Simulation summary

1. CsRbNpBr6 (P-31c): r²SCAN+rVV10 magnetic moment 0.33 μB per atom
2. YRhGe (Cmcm): r²SCAN magnitude of C_Q(Ge) 21.1 MHz, highest Ge NQR frequency 3.38 MHz
3. Zr3Ni4 (R-3): r²SCAN interband imaginary permittivity ε″ at 0.5 eV 85, interband imaginary permittivity ε″ at 0.75 eV 59, interband imaginary permittivity ε″ at 1 eV 39, interband imaginary permittivity ε″ at 1.25 eV 31, interband imaginary permittivity ε″ at 1.5 eV 27, interband imaginary permittivity ε″ at 2 eV 21
4. Cu2PuBr6 (P2_1/c): HSE calculated E_g (direct) 1.31 eV